Q: What does rVV10 give for H<sub>6</sub>RuSr<sub>2</sub> (Fm-3m)?
A: The calculated energy band gap is 2.13 eV.

Task: estimate the hybrid DFT (HSE06) result for a (0001) film of Sc4Co2Au (about 14 Å thick (on the ordered crystal's own axes)).
Answer: calculated energy band gap 0.00 eV

Task: estimate the hybrid DFT (HSE06) result for Mo<sub>2</sub>N<sub>4</sub>VZr (P2/m).
Answer: calculated energy band gap 0.00 eV

Task: estimate the AM05 result for Au<sub>4</sub>NiZn<sub>3</sub> (P4/mmm).
Answer: calculated energy band gap 0.00 eV

Q: What does hybrid DFT (HSE06) give for a (11-20)-oriented AgF<sub>6</sub>K surface (R-3m) (thickness t = 11.5 Å)?
A: The calculated energy band gap is 3.50 eV.

Task: estimate the DFT (PBEsol) result for a (010)-oriented Ge<sub>2</sub>Si<sub>2</sub>Ti<sub>5</sub>W surface (Cmmm) (thickness t = 6.5 Å).
Answer: calculated energy band gap 0.00 eV

Task: estimate the rev-vdW-DF2 result for SeSn<sub>2</sub>TaTe<sub>7</sub>V (Pm).
Answer: calculated energy band gap 0.00 eV

Q: What does HSE12s give for LaAu2 (Imma)?
A: The calculated energy band gap is 0.00 eV.

Q: What does HSEsol give for a (10-10)-oriented CdGa<sub>2</sub>HfO<sub>6</sub> surface (P-3m1) (thickness t = 5.9 Å)?
A: The calculated energy band gap is 3.06 eV.

Q: What does hybrid DFT (HSE06) give for Bi<sub>2</sub>La<sub>6</sub>Zn (P-62m)?
A: The calculated energy band gap is 0.00 eV.

Q: What does WC give for a (111) film of MoO2 (about 8 Å thick, with Se for the outermost O)?
A: The calculated energy band gap is 0.00 eV.

Task: estimate the r2SCAN-L result for Bi<sub>2</sub>Ga<sub>3</sub>SbSe<sub>6</sub>Te<sub>3</sub> (P31m).
Answer: calculated energy band gap 0.00 eV

Q: What does DFT (r2SCAN) give for a (11-20)-oriented C<sub>2</sub>InPTi<sub>4</sub> surface (P-6m2) (thickness t = 7.8 Å)?
A: The calculated energy band gap is 0.00 eV.

Q: What does hybrid DFT (HSE06) give for a (110)-oriented InSr<sub>4</sub>Zn surface (P4/mmm) (thickness t = 8.4 Å)?
A: The calculated energy band gap is 0.00 eV.

Task: estimate the hybrid DFT (HSE06) result for the (11-20) surface of ZnO (R3m) (9.7 Å film).
Answer: calculated energy band gap 2.83 eV
In the lab, bulk ZnO (phase not stated) shows a band gap of 3.2 eV (probably optical gap).

Q: What does hybrid DFT (HSE06) give for Ru4Rh (P-3m1)?
A: The calculated energy band gap is 0.00 eV.

Task: estimate the r2SCAN+SOC result for AlY<sub>3</sub> (Pm-3m).
Answer: calculated energy band gap 0.00 eV

Task: estimate the DFT (PBEsol) result for Ba<sub>2</sub>Bi<sub>4</sub>Mg<sub>2</sub>Sc (C2/m).
Answer: calculated energy band gap 0.00 eV

Task: estimate the PBEsol+DMFT result for AlCoRh<sub>2</sub> (P3m1).
Answer: calculated energy band gap 0.00 eV

Task: estimate the DFT (r2SCAN) result for Cu2Sn3 (R-3c).
Answer: calculated energy band gap 0.00 eV

Task: estimate the DFT (r2SCAN) result for a (110)-oriented Cu<sub>4</sub>Pt<sub>5</sub>W surface (P4/mmm) (thickness t = 3.9 Å).
Answer: calculated energy band gap 0.00 eV

Task: estimate the DFT (r2SCAN) result for a (110)-oriented GaOSc<sub>3</sub> surface (Cmcm) (thickness t = 6.4 Å).
Answer: calculated energy band gap 0.00 eV

Q: What does hybrid DFT (HSE06) give for a (100)-oriented Ba<sub>2</sub>I<sub>2</sub>MgS<sub>2</sub> surface (I4/mmm) (thickness t = 9.9 Å)?
A: The calculated energy band gap is 3.55 eV.

Task: estimate the DFT (PBEsol) result for a (100)-oriented slab of HfRhSi (approximately 13 Å thick, with Nb on the outermost Hf sites).
Answer: calculated energy band gap 0.00 eV